Crystal; Symmetry; Method; Fermi-level density of states [per eV per atom]
Pt7InB2; C222, no. 21; DFT-r2SCAN; 0.39